Computed values

Within GGA-PBEsol, MgVF$_{6}$ (space group R$\bar{3}$, No. 148) (remark: doubtful: the cells may differ in a second way, such as a distortion that only some of them made, so their differences needn't come from the stated change) is found to have a density of states within about 0.4 eV of the Fermi level of 0.510 states/eV per atom.

Within rVV10, a two-dimensional (2D) nanosheet of Pt$_{3}$Se$_{4}$Te$_{2}$ (space group Cm, No. 8) (1L) (remark: doubtful) is found to have an ionization energy of 5.10 eV.

In7GaPAs7 (space group P1) was studied in r2SCAN0, where its calculated widest gap near the Fermi level equals 1.403 eV and its calculated gap between filled and empty levels equals 1.403 eV.

CaNi$_{8}$ (space group I4/mmm, No. 139) was studied in HSE03, where its largest spin moment on one atom equals 0.810 μB.

a (11$\bar{2}$0)-oriented Zr$_{2}$TaSiC$_{4}$ surface (space group P3m1, No. 156) (8.5-Å-thick slab) was studied in GGA-PBEsol, where its work function equals 3.31 eV.

A two-dimensional (2D) nanosheet of Hf$_{3}$S$_{2}$SeTe$_{3}$ (space group P31m, No. 157) (1L) was studied in TM (remark: doubtful: it includes the strain energy of another functional's geometry), where its formation energy equals -1.16 eV per atom.

YScSb (space group P4/nmm) was studied in GGA-PBEsol, where its lowest optical phonon at the zone centre (negative if imaginary) equals 83.96 cm⁻¹.

Within r2SCAN+D3(BJ)+SOC, a (11$\bar{2}$0)-oriented HfTi$_{3}$Bi$_{2}$P$_{2}$ surface (space group P3m1, No. 156) (5.5-Å-thick slab) (remark: doubtful) is found to have a density of states within about 0.2 eV of the Fermi level of 0.355 states/eV per atom.

A Nb dopant on an In site (NbIn) (site 1 of 2) in In$_{3}$Te$_{4}$ (space group R$\bar{3}$m, No. 166) (sublattice concentration 1/12) was studied in r²SCAN, where its density of states within about 0.4 eV of the Fermi level equals 0.418 states/eV per atom.

Sc$_{4}$Ir$_{2}$Si (space group R$\bar{3}$m, No. 166) was studied in r²SCAN, where its lattice constant a equals 4.533 Å, its lattice constant c equals 22.18 Å, its density equals 7.478 g/cm³, its mean distance to the nearest neighbour equals 2.738 Å and its shortest distance between two atoms equals 2.708 Å.

Within r²SCAN, a neutral Ir-on-In antisite defect (IrIn) in MgIr$_{2}$In (space group P4/mmm, No. 123) (supercell size: 32 atoms, reference: pure elements) is found to have a formation energy of 1.61 eV.

Within r²SCAN, a (311)-oriented VRh$_{3}$ surface (space group Pm$\bar{3}$m, No. 221) (4.5-Å-thick slab) is found to have a work function of 4.87 eV.

Within GGA-PBEsol, a (11$\bar{2}$0)-oriented 1T-palladium diselenide surface (7.5-Å-thick slab) is found to have a density of states within about 0.2 eV of the Fermi level of 0.481 states/eV per atom.

A neutral Cl-on-Tl antisite defect (ClTl) in Tl$_{2}$PdClBr$_{3}$ (space group Amm2, No. 38) (supercell size: 28 atoms, reference: pure elements) was studied in r²SCAN, where its formation energy equals 2.85 eV.

Within MACE-MPA-0 (machine-learned potential), a (001)-oriented surface of LaVO$_{4}$ (lanthanum orthovanadate) (space group I4$_{1}$/a, No. 88) (8.9-Å-thick slab) is found to have a surface energy of 0.69 J/m².

a (11$\bar{2}$0)-oriented VMo$_{2}$C$_{2}$ surface (space group R$\bar{3}$m, No. 166) (5.9-Å-thick slab) was studied in GGA-PBEsol, where its work function equals 4.16 eV.

Within HSE, Cu$_{4}$Zn$_{2}$SiGeS$_{8}$ (space group Amm2, No. 38) is found to have a volume of 18.5 Å³ per atom.

Within vdW-DF, a neutral missing S atom (VS) (site 6 of 7) in Nb$_{2}$Mo$_{2}$S$_{7}$Se (space group P3m1, No. 156) (36-atom simulation cell) is found to have a density of states within about 0.4 eV of the Fermi level of 0.469 states/eV per atom.

SnGeIn4Se8 (space group R3m) was studied in GGA-PBEsol, where its density of states within about 0.4 eV of the Fermi level equals 0.270 states/eV per atom.

a (110)-oriented Ba$_{2}$PoMnO$_{6}$ surface (space group Fm$\bar{3}$m, No. 225) (11.6-Å-thick slab) was studied in GGA-PBEsol (remark: not the ground state), where its surface energy equals 1.10 J/m².

CsRbIn2As2O (space group Cm) was studied in r²SCAN, where its volume equals 29.1 Å³ per atom.

Y$_{7}$Au$_{2}$Te$_{2}$ (space group Imm2, No. 44) was studied in r²SCAN, where its lattice constant a equals 4.060 Å, its lattice constant b equals 15.63 Å and its lattice constant c equals 9.783 Å.

Within HISS, a (100)-oriented CoIn$_{2}$ surface (space group Fddd, No. 70) (6.4-Å-thick slab) is found to have a calculated band gap of 0.00 eV.

A film, in (11$\bar{2}$0) orientation, of KZnP (around 10 Å in thickness, indices relative to the ordered structure's axes, outermost K exchanged for Cs) was studied in HISS, where its calculated smallest direct gap equals 2.143 eV.